Computed values

Task: estimate the rev-vdW-DF2//r²SCAN+rVV10 result for the etch step (*Si)3SiF + H2O(g) → (*Si)3Si(OH) + HF(g) (H2O replacing F) on F-Si(111) surface with each top Si atom singly terminated (supercell cross-section 1.15 nm²) (remark: r2SCAN+rVV10 missed its lab check on barriers).
Answer: reaction barrier measured from the adsorbed initial state 0.80 eV, TS energy relative to isolated reactants 0.58 eV, reverse barrier from the adsorbed products 0.56 eV and overall energy barrier (largest increase from any state to a subsequent one, including desorption) 0.80 eV

Task: estimate the HSE06-D3(BJ)//r²SCAN+rVV10 result for the reaction O-SiH3* + H2O → O-SiH2(OH)* + H2 (co-reactant's ligand exchange; following O-H* + SiH3(NiPr2) → O-SiH3* + HNiPr2; the grafted Si is bonded to one O of the surface) on amorphous SiO2 with 4.1 OH per nm² (1.45 nm² cell) (remark: r2SCAN+rVV10 missed its lab check on barriers; one patch of a glass that a learned potential made).
Answer: activation energy with respect to the adsorbed reactant 1.21 eV, ETS relative to separated reactants 0.58 eV and reverse barrier from the adsorbed products 1.79 eV